DFT results

B4P3N (Cm)
functional: GFN1-xTB (tight binding)
empirically estimated Vickers hardness: 20.89 GPa
polycrystalline longitudinal sound velocity: 11.15 km/s
polycrystalline transverse sound velocity: 6.805 km/s
Debye temperature from elastic constants: 1024 K

B₃PN₂ (Cmc2₁, orthorhombic)
functional: GFN1-xTB (tight binding)
empirically estimated Vickers hardness: 36.14 GPa
polycrystalline longitudinal sound velocity: 13.48 km/s
polycrystalline transverse sound velocity: 8.552 km/s
Debye temperature from elastic constants: 1416 K

Si₅Ge₃ (P-43m, cubic)
functional: GGA-PBEsol
empirically estimated Vickers hardness: 8.831 GPa
polycrystalline longitudinal sound velocity: 6.762 km/s
polycrystalline transverse sound velocity: 4.058 km/s
Debye temperature from elastic constants: 484.9 K

Ge₇C (P-43m, cubic)
functional: GGA-PBE
empirically estimated Vickers hardness: 7.395 GPa
polycrystalline longitudinal sound velocity: 5.111 km/s
polycrystalline transverse sound velocity: 3.054 km/s
Debye temperature from elastic constants: 367.2 K

B₆PN₅ (P31m, trigonal)
functional: GGA-PBEsol
empirically estimated Vickers hardness: 45.45 GPa
polycrystalline longitudinal sound velocity: 14.59 km/s
polycrystalline transverse sound velocity: 9.426 km/s
Debye temperature from elastic constants: 1628 K

SnSi₃C₄ (P-43m, cubic)
functional: GGA-PBEsol
empirically estimated Vickers hardness: 22.30 GPa
polycrystalline longitudinal sound velocity: 9.344 km/s
polycrystalline transverse sound velocity: 5.726 km/s
Debye temperature from elastic constants: 832.1 K